First-principles data

## amorphous SiO2 surface with an OH density of 4.1 nm⁻², inhibitor layer of (dimethylamino)trimethylsilane (bound by SiMe3(NMe2) + H* → SiC3H9* + C2H7N), surface cell area 1.45 nm²
ωB97M-V//r²SCAN+rVV10 results
remark: r2SCAN+rVV10 missed its lab check on layers' densities and losses; one patch of a glass that a learned potential made; the slab has a lower form
reaction energy per added molecule (from 0 to 0.7 per nm²): -1.06 eV
reaction energy per added molecule (from 0.7 to 1.4 per nm²): -1.08 eV
reaction energy per added molecule (from 1.4 to 2.1 per nm²): -0.86 eV
reaction energy per added molecule (from 2.1 to 2.8 per nm²): -0.72 eV
reaction energy per added molecule (from 2.8 to 3.4 per nm²): -0.40 eV